Calculated properties

Crystal  Space group  Case  Theory  Remark  Result
OsV5  Cmmm  -  DFT-PBEsol  -  density of states within about 0.2 eV of the Fermi level 0.973 states/eV per atom; shear modulus (Hill average) 77.91 GPa; Young's modulus (Hill average) 210.9 GPa; Poisson's ratio (Hill average) 0.353; longitudinal speed of sound in a polycrystal 6.014 km/s; transverse speed of sound in a polycrystal 2.864 km/s
ZrAgAl2  P4/mmm  -  DFT-PBEsol  -  density of states within about 0.2 eV of the Fermi level 0.384 states/eV per atom; mean Fermi velocity 5.793 10⁵ m/s; shear modulus (Hill average) 64.59 GPa; Young's modulus (Hill average) 163.2 GPa; elastic constant C11 184.8 GPa; elastic constant C12 82.07 GPa
MoSiC2  R3m  -  DFT (LDA)  -  density of states within about 0.2 eV of the Fermi level 0.395 states/eV per atom; mean Fermi velocity 3.075 10⁵ m/s
SnCu3  P63/mmc  -1% biaxial strain in the (0001) plane  r²SCAN+SOC  doubtful  density of states within about 0.2 eV of the Fermi level 0.282 states/eV per atom; energy relative to the unstrained cell 1.752 meV/atom
Ga3RuZn2  R-3m  -  DFT-r2SCAN  -  density of states within about 0.2 eV of the Fermi level 0.229 states/eV per atom; Drude plasma energy (mean over directions) 4.135 eV; Drude plasma energy (in the basal plane) 4.237 eV; Drude plasma energy (along c) 3.924 eV; resistivity times mean free path, ρλ (mean over directions) 19.58 10⁻¹⁶ Ω m²; resistivity times mean free path, ρλ (in the basal plane) 18.77 10⁻¹⁶ Ω m²
TiMo2S3Se3  P3m1  on the lattice of Hf2TiS3Se3  r²SCAN+rVV10  -  density of states within about 0.2 eV of the Fermi level 0.480 states/eV per atom
RuRh2Ta  P4/mmm  on the lattice of TaRh2Ni  rSCAN  -  density of states within about 0.2 eV of the Fermi level 0.720 states/eV per atom; mean Fermi velocity 5.075 10⁵ m/s
NiRhMo  P63/mmc  on the lattice of TaRhNi  LDA+SOC  -  density of states within about 0.2 eV of the Fermi level 1.829 states/eV per atom; largest spin moment on one atom 0.038 μB
Au2In  I4/mmm  on the lattice of Au2Al  mBEEF  -  density of states within about 0.2 eV of the Fermi level 0.232 states/eV per atom; mean Fermi velocity 12.68 10⁵ m/s
RuSi2  I4/mcm  -  WC  -  density of states within about 0.2 eV of the Fermi level 0.434 states/eV per atom
TaTi3C2As2  P3m1  -  PBEsol+SOC  -  density of states within about 0.2 eV of the Fermi level 0.524 states/eV per atom
MoTa2N3  R32  +2% uniaxial strain along [0001]  AM05  -  density of states within about 0.2 eV of the Fermi level 0.398 states/eV per atom
Ga3InPSb3  Amm2  on the lattice of InGa3PAs3  DFT-PBEsol  -  density of states within about 0.2 eV of the Fermi level 0.121 states/eV per atom
VCr3  Fm-3m  -  WC  -  density of states within about 0.2 eV of the Fermi level 0.547 states/eV per atom; mean Fermi velocity 5.156 10⁵ m/s
Pb2AuNi  P-3m1  -2.4% biaxial strain in the (10-10) plane  N12-SX  -  density of states within about 0.2 eV of the Fermi level 0.385 states/eV per atom; mean Fermi velocity 10.12 10⁵ m/s
SnCo4Ag  F-43m  -  PBEsol+SOC  -  density of states within about 0.2 eV of the Fermi level 1.427 states/eV per atom; largest spin moment on one atom 1.484 μB; largest orbital moment on one atom, in size 0.088 μB
anti-ThCr2Si2-type Er2BiO2  I4/mmm  -  PBEsol+SOC  -  density of states within about 0.2 eV of the Fermi level 1.905 states/eV per atom; largest spin moment on one atom 2.564 μB; largest orbital moment on one atom, in size 3.844 μB
AuTi3  P4/mmm  +1% biaxial strain in the (001) plane  WC  -  density of states within about 0.2 eV of the Fermi level 1.036 states/eV per atom; mean Fermi velocity 2.055 10⁵ m/s
Sc3ZnAl2  P4/mmm  +3% biaxial strain in the (110) plane, other dimensions held  DFT (LDA)  -  density of states within about 0.2 eV of the Fermi level 0.626 states/eV per atom; energy relative to the unstrained cell 20.73 meV/atom; mean in-plane stress, positive in tension 5.699 GPa
NbTiSi3C5  P3m1  -  DFT-r2SCAN  -  density of states within about 0.2 eV of the Fermi level 0.415 states/eV per atom
MoW4C5  P-6m2  -  r²SCAN+SOC  -  density of states within about 0.2 eV of the Fermi level 0.146 states/eV per atom
RuSrBa2Se6  R-3  -  PBEsol+SOC  -  density of states within about 0.2 eV of the Fermi level 0.831 states/eV per atom; largest spin moment on one atom 1.036 μB; largest orbital moment on one atom, in size 0.061 μB
GaSn2SbS5  R3m  -  DFT (LDA)  -  density of states within about 0.2 eV of the Fermi level 0.298 states/eV per atom
HfTiTe4  P2/m  at 6 GPa  DFT (LDA)  -  density of states within about 0.2 eV of the Fermi level 0.386 states/eV per atom